DFT results

| formula | symmetry | case | functional | remark | result | expt. |
|---|---|---|---|---|---|---|
| MnPt2Al4 | R-3m | (0001) surface, 13.5 Å film | BEEF-vdW | - | total magnetic moment per atom 0.3 μ_B/atom | - |
| Mg2HgZnSe2S2 | C2 | - | PET-OMat-S (machine-learned potential) | - | K0 51 GPa | - |
| WMo2VTe8 | P-6m2 | Sb substituting for W, 1 in 4 | rVV10 | doubtful: the moment doesn't fit the electron count, so bands are partly filled on this k-mesh | total spin magnetic moment of the cell 4.105 μB; maximum atom-resolved spin moment 1.034 μB | - |
| Sc3Pd4Ag | R-3m | cobalt incorporated on the palladium sublattice (CoPd) (next to 3 Ag, 6 Pd and 5 Sc), 1 in 16 | DFT-HSE06 | - | substitutional energy 2.4 eV | - |
| Ba2SnBi2 | Immm | - | mBEEF | - | density of electronic states g(E) within roughly 0.2 eV on either side of the Fermi level 0.480 states/eV per atom | - |
| magnesium metasilicate perovskite | - | arsenic incorporated on the oxygen sublattice (AsO) (4-fold site), 1 in 24 | DFT-r2SCAN | - | theoretical largest Eg near the Fermi energy 2.077 eV; theoretical HOMO-LUMO gap 1.287 eV | undoped MgSiO3 (enstatite, Pbca): band gap = 8.8 eV (300 K, normal-incidence specular reflectance) |
| YIrZn4 | F-43m | neutral yttrium-on-zinc antisite (YZn), 24-atom cell, from the pure elements | DFT-r2SCAN | - | E_f 3.5 eV | - |
| silver cadmium iodide | I-42m | - | PET-MAD-S 1.6 (machine-learned potential) | - | formation enthalpy -0.6 eV per atom | - |